1. monoclinic In2ZrF6(010) surface [C2/m, #12], 7.7 Å slab: BEEF-vdW ionization potential 7.06 eV
2. NiAs-type PtSn [P63/mmc]: MS-B86bl density of states N(E) averaged over approximately EF ± 0.4 eV 0.349 states/eV per atom
3. tetragonal SrPd2InSn(100) surface [P4/nmm, #129], 7.0 Å slab: HSE06 (remark: doubtful: it includes the strain energy of another functional's geometry) surface energy 0.83 J/m^2
4. Sb2Te3 [Fdd2], Cd substituting for Sb, 1 in 12: r2SCAN (remark: doubtful: the cells may differ in a second way, such as a distortion that only some of them made, so their differences needn't come from the stated change) substitution energy -0.47 eV
5. ZrGa2Al3 [C2/c], (001) surface, 15.6 Å film: TM work function Φ 4.07 eV
6. monoclinic BiSe2 [C2/m, #12], nanosheet, 1 ML: rVV10 energy of cleavage 0.51 J/m^2
7. Ti2Cl3I3 [Amm2], neutral Cl-on-I antisite (site 1 of 2), 32-atom cell: rVV10 density of states N(E) averaged over approximately EF ± 0.4 eV 0.917 states/eV per atom, spin polarisation in the vicinity of the Fermi level 6.60 %, cell spin magnetic moment 0.461 Bohr magnetons, highest spin moment of any atom 0.077 Bohr magnetons
8. cubic Ca3Ru4Ge4 [I-43m, #217], neutral germanium antisite on the calcium site (GeCa), 44-atom supercell, referenced to the pure elements: HSE06 (remark: doubtful: it includes the strain energy of another functional's geometry) formation enthalpy 2.52 eV
9. tetragonal Zr2WSi2(100) surface [P4/mbm, #127], 10.0 Å slab: HSE06 work function Φ 3.93 eV
10. orthorhombic ordered BaSe0.5Te0.5(010) surface [Pmmn, #59], 13.5 Å slab: PBEsol CBM depth below vacuum 2.68 eV
11. Tl2CN2 [P-1], neutral Tl vacancy (site 2 of 3), 30-atom cell, from the pure elements: PET-MAD-S 1.6 (machine-learned potential) formation enthalpy 1.01 eV
12. MgCdHg6S8 [P-42m], Te substituting for S (next to 1 Cd and 3 Hg), 1 in 16: r2SCAN substitution energy 0.41 eV
13. orthorhombic W2VReTe8 [Imm2, #44]: rev-vdW-DF2 volume 25.2 A^3/atom
14. tetragonal Sr2ZnO2I2 [I4/mmm, #139], nanosheet, number of layers: 2: PBEsol ionization potential 5.21 eV
15. tetragonal V3Pd2 [I4/mmm, #139], neutral interstitial oxygen atom (O_i), simulation box of 25 atoms: r2SCAN maximum host-atom displacement 0.472 Å
16. tetragonal FeZn(110) surface [P4/mmm, #123], 5.4 Å slab: HSE06 (remark: doubtful: the cells may be in different spin or electronic states, so their differences needn't come from the stated change) work function Φ 4.20 eV
17. In3Ga2Al3P8 [Pm], neutral P interstitial, 32-atom cell: LDA (remark: doubtful: the moment doesn't fit the electron count, so bands are partly filled on this k-mesh) cell spin magnetic moment 0.860 Bohr magnetons, highest spin moment of any atom 0.265 Bohr magnetons
18. Rb2FeI4 [P21], neutral I vacancy (site 1 of 4), 28-atom cell: PBEsol cell spin magnetic moment 15 Bohr magnetons, highest spin moment of any atom 3.205 Bohr magnetons
19. tetragonal SrCa6Mg2 [P4/mmm, #123]: r2SCAN a 5.322 Å, lattice parameter c 13.05 Å
20. orthorhombic YPdGa [Pnma, #62]: HSE06 computed energy band gap 0.00 eV
21. monoclinic CaZrSi2O7 [C2, #5], boron substitutional on silicon (BSi), 1-in-6 replacement: TASK cell spin magnetic moment 1 Bohr magnetons, highest spin moment of any atom 0.691 Bohr magnetons
22. Y2RhGa3, (10-10) thin film, ~14 Å thick, indexed on the ordered crystal's axes, outermost Ga replaced by Pb: HSE06 computed energy band gap 0.00 eV
23. FeCu4S4 [I-42m]: PBEsol volume 16.2 A^3/atom
24. perovskite RbCuF3(100) surface [I4/mcm, #140], 8.8 Å slab: r2SCAN surface energy 0.40 J/m^2